Calculated properties

We ran r²SCAN+U+rVV10 on WSe6ICl6 [P-1] and found that its modulus of the W atomic spin moment with SO coupling is 0.62 μB and its net spin magnetic moment including spin–orbit interaction is 0.96 μB per formula unit. We ran r²SCAN on Cu2IrNi5 [No. 71] and found that its modulus of the Ni atomic spin moment with SO coupling is 0.65 μB, its modulus of the Ir atomic spin moment with SO coupling is 0.57 μB and its net spin magnetic moment including spin–orbit interaction is 3.61 μB per formula unit. When Ba2Cu2Te5U [No. 12] is calculated with r²SCAN+rVV10, the modulus of the U atomic spin moment with SO coupling is 2.08 μB. We ran r²SCAN on Ag4F10Sn [No. 87] and found that its modulus of the Ag atomic spin moment with SO coupling is 0.33 μB and its net spin magnetic moment including spin–orbit interaction is 1.94 μB per formula unit. We ran r²SCAN on Ir5Ni [No. 65] and found that its modulus of the Ni atomic spin moment with SO coupling is 0.57 μB and its net spin magnetic moment including spin–orbit interaction is 1.09 μB per formula unit. We ran r²SCAN on NpO4Rb2Sr [No. 10] and found that its modulus of the Np atomic spin moment with SO coupling is 2.43 μB and its net spin magnetic moment including spin–orbit interaction is 2.87 μB per formula unit. We ran r²SCAN+rVV10 on NaTlRuBr6 [C2] and found that its modulus of the Ru atomic spin moment with SO coupling is 1.33 μB. When F2NaO2U [No. 14] is calculated with r²SCAN+U, the modulus of the U atomic spin moment with SO coupling is 0.84 μB. When PuRb2Se4Tl [No. 10] is calculated with r²SCAN+rVV10, the modulus of the Pu atomic spin moment with SO coupling is 4.28 μB and the net spin magnetic moment including spin–orbit interaction is 4.44 μB per formula unit. We ran r²SCAN+U on Cl6K2NpRb [No. 14] and found that its modulus of the Np atomic spin moment with SO coupling is 3.57 μB and its net spin magnetic moment including spin–orbit interaction is 3.88 μB per formula unit. We ran r²SCAN on Ba2CuO6Tl2 [No. 64] and found that its modulus of the Cu atomic spin moment with SO coupling is 0.44 μB. When InLa5Sn2 [No. 140] is calculated with r²SCAN, the modulus of the La atomic spin moment with SO coupling is 0.15 μB and the net spin magnetic moment including spin–orbit interaction is 1.83 μB per formula unit. When ScHfZn4 [F-43m] is calculated with r²SCAN, the modulus of the Sc atomic spin moment with SO coupling is 0.51 μB, the modulus of the Hf atomic spin moment with SO coupling is 0.52 μB and the net spin magnetic moment including spin–orbit interaction is 1.76 μB per formula unit. When Ta6VMn5 [Cmmm] is calculated with r²SCAN, the modulus of the V atomic spin moment with SO coupling is 1.12 μB and the net spin magnetic moment including spin–orbit interaction is 1.81 μB per formula unit. We ran r²SCAN on CrMnPt2 [No. 47] and found that its modulus of the Cr atomic spin moment with SO coupling is 3.17 μB and its modulus of the Mn atomic spin moment with SO coupling is 3.93 μB. We ran r²SCAN+U on bartelkeite (PbFeGe3O7(OH)2·H2O) and found that its modulus of the Fe atomic spin moment with SO coupling is 3.45 μB. When Be13U [No. 226] is calculated with r²SCAN, the modulus of the U atomic spin moment with SO coupling is 2.07 μB. When Na4NpS8Sc3 [No. 166] is calculated with r²SCAN, the modulus of the Np atomic spin moment with SO coupling is 3.30 μB. We ran r²SCAN+U+rVV10 on FeI4Li2 [No. 111] and found that its modulus of the Fe atomic spin moment with SO coupling is 3.61 μB. When Pt6TaV [No. 123] is calculated with r²SCAN, the modulus of the V atomic spin moment with SO coupling is 2.00 μB and the net spin magnetic moment including spin–orbit interaction is 2.19 μB per formula unit. We ran r²SCAN on N3NpSr2 [No. 36] and found that its modulus of the Np atomic spin moment with SO coupling is 1.62 μB. When Ba2NpO6Sc [No. 12] is calculated with r²SCAN, the modulus of the Np atomic spin moment with SO coupling is 1.67 μB and the net spin magnetic moment including spin–orbit interaction is 1.88 μB per formula unit. When MnSn8Y4 [No. 25] is calculated with r²SCAN, the modulus of the Mn atomic spin moment with SO coupling is 3.65 μB. We ran r²SCAN+rVV10 on Pa3Rb4ScTe8 [No. 166] and found that its modulus of the Sc atomic spin moment with SO coupling is 0.18 μB and its modulus of the Pa atomic spin moment with SO coupling is 1.35 μB.